Within HSE06 (relaxed in HSE06) + transition-state theory with r2SCAN prefactors, missing oxygen atom in an amorphous InGaZnO4 network quenched at 270 K/ps (remark: a learned potential made the glass; not checked against measurements) is found to have a standard deviation over samples of the activation energy of the defect's diffusivity (charge +2, 100 to 400 °C) of 0.28 eV.